Simulation summary

PBEsol+DMFT run on HgMnC4N4S4 [I-4, #82], As_S, 1 in 8 finished: largest lasting moment of a d shell in the paramagnet = 4.703 μB, largest instantaneous moment of a d shell = 4.736 μB
PBEsol+DMFT run on Fe2Te [P-3m1, #164], In_Fe (10-fold site), 1 in 16 finished: largest lasting moment of a d shell in the paramagnet = 2.442 μB, largest instantaneous moment of a d shell = 2.683 μB
PBEsol+DMFT run on (101)-oriented Au4VHf surface [P4/mmm, #123], 9.6 Å film finished: largest lasting moment of a d shell in the paramagnet = 3.162 μB, largest instantaneous moment of a d shell = 3.374 μB
PBEsol+DMFT run on α-tungsten diphosphide, substitutional vanadium on the W site, 8.33% V finished: largest lasting moment of a d shell in the paramagnet = 0.253 μB, largest instantaneous moment of a d shell = 1.810 μB
PBEsol+DMFT run on GaCrMg14 [P-6m2, #187], H_i[0], 32-atom cell finished: largest lasting moment of a d shell in the paramagnet = 4.165 μB, largest instantaneous moment of a d shell = 4.253 μB
PBEsol+DMFT run on PtTi2ScN [I4/mcm, #140] finished: largest lasting moment of a d shell in the paramagnet = 0.102 μB, largest instantaneous moment of a d shell = 1.567 μB, mass enhancement of the quasiparticles = 1.163
PBEsol+DMFT run on Rh4SrP3 [P4/mmm, #123], v_Sr[0], 32-atom cell finished: largest lasting moment of a d shell in the paramagnet = 0.046 μB, largest instantaneous moment of a d shell = 1.207 μB
PBEsol+DMFT run on MoHfCN [P31m, #157] finished: largest lasting moment of a d shell in the paramagnet = 0.202 μB, largest instantaneous moment of a d shell = 1.752 μB